With HSE06 ΔSCF on r2SCAN+rVV10 geometries, we obtain for a C atom (in C3H8N; bonded to 3 H and C) of the adsorbed product of the step Hf(NEtMe)4 → Hf(NEtMe)3* + NEtMe* on clean (0001) surface of α-quartz SiO2, reconstructed into siloxane bridges (surface coverage 0.70 nm⁻²) (remark: not checked against measurements; the product may have lower forms) a C 1s binding energy shift relative to C bonded to 3 H and one C in gas-phase Hf(NEtMe)4 of 0.80 eV.

Calculations on a C atom (bonded to 3 H and N; one of 8 alike) of intact adsorbed Ge(NMe2)4 on clean Cu(111) (surface coverage 1.14 nm⁻²) with PBEsol ΔSCF on r2SCAN+rVV10 geometries (remark: not checked against measurements; the hole is probably overscreened in this small cell) yield a core-level C 1s binding-energy shift (relative to C bonded to 3 H and N in gaseous Ge(NMe2)4, after adding the adsorbate-free surface's work function) of -0.35 eV.

Calculations on a C atom (bonded to 3 H and C; one of 6 alike) of intact adsorbed SiH2(NHtBu)2 on clean MgO(100) (surface coverage 0.71 nm⁻²) with PBEsol ΔSCF on r2SCAN+rVV10 geometries (remark: not checked against measurements) yield a core-level C 1s binding-energy shift (relative to C bonded to 3 H and C in gaseous SiH2(NHtBu)2) of -0.86 eV.

Calculations on a C atom (bonded to 3 H and C; C-C 1.53 Å) of intact adsorbed ZnEt2 on (2×2)-O/Ru(0001) (0.25 ML, hcp hollow) (surface coverage 0.57 nm⁻²) with PBEsol ΔSCF on r2SCAN+rVV10 geometries (remark: not checked against measurements; at best metastable, as a reacted form is lower) yield a C 1s core-level shift vs. C bonded to 3 H and C in gaseous DEZ (adsorbate-free surface work function added) of -1.03 eV.